DFT results

one Zr atom on free-standing monolayer h-BN with a 21.8° tilt boundary of pentagons and heptagons, with N-N bonds by RPBE on r2SCAN+rVV10 geometries (remark: the same calculation in r2SCAN+rVV10 missed its lab check; the highest hop lies on one face, not in the crossing) → relative energy of the permeation transition state (reference: isolated atom) -0.03 eV, transition-state energy for passing through the sheet, relative to an adatom on the pristine sheet 0.43 eV